Simulation summary

1. Sr2HgH6 in I4/mmm: DFT-PBEsol density of states within about 0.2 eV of the Fermi level 0.050 states/eV per atom
2. rhombohedral Pd-Au compound PdAu in #166, -1% biaxial strain parallel to (0001): DFT-PBEsol density of states within about 0.2 eV of the Fermi level 0.640 states/eV per atom, mean Fermi velocity 5.246 10⁵ m/s, energy relative to the unstrained cell 2.512 meV/atom, mean in-plane stress, positive in tension -2.866 GPa
3. HfWC2 in P4/mmm: PW91 density of states within about 0.2 eV of the Fermi level 0.351 states/eV per atom, mean Fermi velocity 7.713 10⁵ m/s
4. BaCd2Sb2 in P-3m1: RPBE (remark: doubtful) density of states within about 0.2 eV of the Fermi level 0.036 states/eV per atom
5. orthorhombic ordered TaW$_{0.5}$Mo$_{0.5}$P$_2$ in #25, uniaxial strain ∥ [100]: +1%: WC density of states within about 0.2 eV of the Fermi level 0.448 states/eV per atom
6. orthorhombic MoWO$_5$ (molybdenum tungsten oxide) in #38: DFT-PBE density of states within about 0.2 eV of the Fermi level 0.293 states/eV per atom, spin polarisation near the Fermi level 5.94 %
7. orthorhombic NbSi (niobium silicide) in #65: DFT-PBE density of states within about 0.2 eV of the Fermi level 0.520 states/eV per atom
8. tetragonal YAlAs$_2$ (yttrium aluminum arsenide) in #123: DFT (LDA) (remark: doubtful) density of states within about 0.2 eV of the Fermi level 0.249 states/eV per atom
9. rock-salt LaSe: DFT (r2SCAN) density of states within about 0.2 eV of the Fermi level 0.590 states/eV per atom, mean Fermi velocity 7.045 10⁵ m/s
10. hexagonal ordered Ti$_2$In$_{0.5}$Al$_{0.5}$C in #187, +1.5% biaxial strain parallel to (0001): DFT-PBEsol density of states within about 0.2 eV of the Fermi level 0.319 states/eV per atom, energy relative to the unstrained cell 6.690 meV/atom, mean in-plane stress, positive in tension 5.008 GPa
11. trigonal ZrMoCN in #164: DFT-PBEsol density of states within about 0.2 eV of the Fermi level 0.577 states/eV per atom
12. monoclinic Ag-Pd-Sn compound Ag$_2$PdSn in #6, -1% biaxial strain parallel to (001): PBE+SOC density of states within about 0.2 eV of the Fermi level 0.381 states/eV per atom
13. tetragonal ZrNbO$_4$ (zirconium niobium oxide) in #123: DFT (r2SCAN) density of states within about 0.2 eV of the Fermi level 0.736 states/eV per atom
14. tetragonal Fe-Ni-Zn-Pb compound FeNiZnPb in #99, at the lattice parameters of FeNiHgPb: DFT-PBEsol density of states within about 0.2 eV of the Fermi level 0.964 states/eV per atom, mean Fermi velocity 2.259 10⁵ m/s, spin polarisation near the Fermi level -60.38 %, largest spin moment on one atom 2.760 μB
15. trigonal WSnS$_3$Se in #156, +2% biaxial strain parallel to (0001): vdW-DF-C09 density of states within about 0.2 eV of the Fermi level 0.259 states/eV per atom
16. monoclinic VTi$_2$S$_2$Se$_4$ in #12: PBE+D3(BJ) density of states within about 0.2 eV of the Fermi level 0.511 states/eV per atom, spin polarisation near the Fermi level 44.95 %, largest spin moment on one atom 0.948 μB
17. tetragonal Fe-Co-Ni compound Fe$_4$CoNi$_3$ in #99, +2.4% equibiaxial strain in (100), other strain components zero: DFT-PBEsol density of states within about 0.2 eV of the Fermi level 1.026 states/eV per atom, spin polarisation near the Fermi level -53.07 %, largest spin moment on one atom 2.577 μB, energy relative to the unstrained cell 17.05 meV/atom, mean in-plane stress, positive in tension 10.46 GPa
18. Ga-I, uniaxial strain ∥ [010]: +1%: PW91 density of states within about 0.2 eV of the Fermi level 0.211 states/eV per atom, mean Fermi velocity 7.953 10⁵ m/s
19. monoclinic ordered Ta$_{0.4}$Nb$_{0.6}$N in #12, at p = 4 GPa: r2SCAN+rVV10 density of states within about 0.2 eV of the Fermi level 0.374 states/eV per atom
20. MnWP2Br2 in P-6m2, using the WMoP2Br2 cell parameters: DFT-PBE density of states within about 0.2 eV of the Fermi level 0.668 states/eV per atom, spin polarisation near the Fermi level -13.76 %, largest spin moment on one atom 4.541 μB
21. trigonal AlBCS in #156: rVV10 density of states within about 0.2 eV of the Fermi level 0.287 states/eV per atom, mean Fermi velocity 6.574 10⁵ m/s
22. tetragonal BaCuRuAs$_2$ (barium copper ruthenium arsenide) in #119, uniaxial strain ∥ [001]: +1%: DFT (r2SCAN) density of states within about 0.2 eV of the Fermi level 0.678 states/eV per atom, energy relative to the unstrained cell 0.376 meV/atom, uniaxial stress, positive in tension 0.532 GPa
23. hexagonal Cu-In-Bi compound Cu$_4$InBi in #187, at the lattice parameters of Co$_4$InBi: SCAN density of states within about 0.2 eV of the Fermi level 0.272 states/eV per atom
24. tetragonal V$_2$O$_5$ (vanadium oxide) in #139, at the lattice parameters of Ta$_2$O$_5$: DFT-PBEsol density of states within about 0.2 eV of the Fermi level 0.405 states/eV per atom